Simulation summary

The etch step (*O)3Si(OH) + H2O(g) → (*O)2Si(OH)2 + *OH (H2O breaking the Si-O back bond) on a-SiO₂ with 2.1 OSiMe3/nm² and 2.1 OH/nm² (at the Si that starts bonded to O at 1.60, O at 1.61, O at 1.62 and O at 1.65 Å, whose 1.65 Å bond breaks, 1.45 nm² cell) was studied in HSE06-D3(BJ)//r²SCAN+rVV10 (remark: one patch of a glass that a learned potential made; one site of one small amorphous model), where its calculated initial thin-slab band gap including surface states equals 6.50 eV, its energy of the highest occupied state of the initial slab, referenced to vacuum equals -7.68 eV, its lowest unoccupied level of the slab relative to the vacuum level before reaction equals -1.18 eV, its calculated electronic band gap of the thin slab in the transition structure, with surface states included equals 5.66 eV and its calculated E_g of the thin slab with adsorbed products, surface states included equals 6.47 eV.
Within HSE06 on r²SCAN geometries, a Ga atom (neighbours O at 1.83, 1.83 and 1.88 Å; H at 1.55 Å; nearest metal Zn at 2.90 Å; 1.55 Å from the defect) at an O vacancy holding one H (charge -1; as H on metal; the missing O was bonded to 1 In, 1 Ga and 2 Zn; nearest metals Ga at 2.0 Å, In at 2.1 Å, Zn at 2.3 Å, Zn at 2.4 Å and In at 3.6 Å) in InGaZnO₄ with an amorphous structure (remark: such values missed their lab check; a learned potential made the glass; it may ionize in a larger cell; metals trap two of the electrons, and in HSE06 such forms are almost never as stable as charge +1) is found to have a NQCC C_Q for Ga-71 of -27.6 MHz and an asymmetry η_Q of the quadrupole coupling tensor of 0.07.
Within rev-vdW-DF2, Ru(C₂H₅) adsorbed on the Ru (101̄1) facet is found to have a Bader charge on the adsorbate (net) of 0.02 e, a work function shift on adsorption at 1 adsorbate per 0.93 nm² of -0.51 eV and a harmonic ν_max of the adsorbate of 3014 1/cm.